Q: What does r²SCAN+rVV10 give for the (110) orthorhombic FeSeS surface (space group Pmn2$_{1}$) (without spin polarization)?
A: The surface energy σ is 1.11 J m-2.

Q: What does DFT (r2SCAN) give for the (001) tetragonal Ta$_{3}$B$_{2}$ surface (space group P4/mbm)?
A: The surface energy σ is 3.84 J m-2.

Q: What does DFT (r2SCAN) give for the (103) surface of HgZn3Sb8 (space group P21)?
A: The surface energy σ is 0.42 J m-2.

Q: What does r²SCAN+rVV10 give for the (10$\bar{1}$4) rhombohedral Rb$_{2}$Na$_{2}$Sn$_{2}$Sb$_{2}$BrCl surface (space group R3m) (remark: may be polar)?
A: The surface energy σ is 0.41 J m-2.

Task: estimate the DFT (r2SCAN) result for the (110) tetragonal NiPtS$_{2}$ surface (space group P4$_{2}$/m) (without spin polarization).
Answer: surface energy σ 1.05 J m-2

Q: What does DFT (r2SCAN) give for the (111) tetragonal GaGeAs surface (space group P4$_{1}$2$_{1}$2)?
A: The surface energy σ is 0.83 J m-2.

Task: estimate the DFT (r2SCAN) result for the (041) surface of TiNbRu2 (space group Cmmm).
Answer: surface energy σ 2.31 J m-2

Q: What does r²SCAN+rVV10 give for the (010) triclinic As$_{2}$O$_{2}$S surface (space group P1)?
A: The surface energy σ is 0.10 J m-2.

Task: estimate the DFT (r2SCAN) result for the (118) tetragonal Mg$_{6}$Cd$_{2}$SeS$_{7}$ surface (space group P$\bar{4}$m2).
Answer: surface energy σ 0.60 J m-2

Task: estimate the r²SCAN+rVV10 result for the (10$\bar{1}$2) trigonal CaNiCo$_{2}$O$_{6}$ surface (space group P$\bar{3}$1m) (without spin polarization) (remark: may be polar).
Answer: surface energy σ 1.80 J m-2

Q: What does DFT (r2SCAN) give for the (110) cubic LiAgSb surface (space group F$\bar{4}$3m)?
A: The surface energy σ is 0.65 J m-2.

Q: What does DFT (r2SCAN) give for a (111) slab of langbeinite (K$_{2}$Mg$_{2}$(SO$_{4}$)$_{3}$)?
A: The surface energy σ is 0.74 J m-2.

Task: estimate the DFT (r2SCAN) result for the (103) orthorhombic HfZr$_{2}$O surface (space group Pnna).
Answer: surface energy σ 1.94 J m-2

Task: estimate the r²SCAN+rVV10 result for the (100) half-Heusler HfCoBi surface (without spin polarization) (remark: may be polar).
Answer: surface energy σ 2.23 J m-2

Task: estimate the DFT (r2SCAN) result for the (11$\bar{2}$3) rhombohedral CdGa$_{4}$As$_{4}$S surface (space group R3m) (remark: may be polar).
Answer: surface energy σ 0.81 J m-2

Q: What does r²SCAN+rVV10 give for the (0001) surface of MgGe2P2Cl2 (space group R-3m)?
A: The surface energy σ is 0.11 J m-2.

Q: What does r²SCAN+rVV10 give for the (100) orthorhombic Zn$_{9}$Ga$_{4}$Te$_{11}$ surface (space group Pmm2)?
A: The surface energy σ is 0.48 J m-2.

Task: estimate the r²SCAN+rVV10 result for the (11$\bar{1}$) monoclinic ZnN$_{2}$O$_{2}$F$_{4}$ surface (space group C2/m).
Answer: surface energy σ 0.40 J m-2

Q: What does DFT (r2SCAN) give for the (101) tetragonal Pd$_{5}$GaAs surface (space group P4/mmm)?
A: The surface energy σ is 1.33 J m-2.

Q: What does DFT (r2SCAN) give for the (110) surface of YMg2Si2 (space group P4/mmm)?
A: The surface energy σ is 1.04 J m-2.

Task: estimate the DFT-PBEsol result for the (001) tetragonal Sr$_{2}$Re$_{2}$O$_{9}$ surface (space group P4/nmm).
Answer: surface energy σ 0.36 J m-2

Q: What does DFT (r2SCAN) give for the (221) surface of OsGeSi (space group Cmce)?
A: The surface energy σ is 1.69 J m-2.

Task: estimate the DFT (r2SCAN) result for the (010) monoclinic Pt$_{5}$P$_{5}$HS$_{5}$Cl$_{2}$ surface (space group Cc).
Answer: surface energy σ 0.92 J m-2

Task: estimate the DFT (r2SCAN) result for the (131) surface of LaSnBi (space group Cmcm).
Answer: surface energy σ 0.73 J m-2